First-principles data

crystal	space group	system	theory	result
γ-titanium monoaluminide	-	Ti-site Na, substituted fraction x = 1/16	DFT (LDA)	average DOS within approximately ±0.4 eV of the Fermi level 0.916 states/eV per atom
GaZnAg2Sc4	No. 166	-	DFT-PBEsol	elastic constant C33 165.4 GPa; elastic constant C44 30.34 GPa; Poisson's ratio (Voigt–Reuss–Hill average) 0.328; isotropic aggregate VP 4.814 km s⁻¹; shear sound speed (polycrystalline) 2.435 km s⁻¹; θD from the mean sound velocity 305.4 K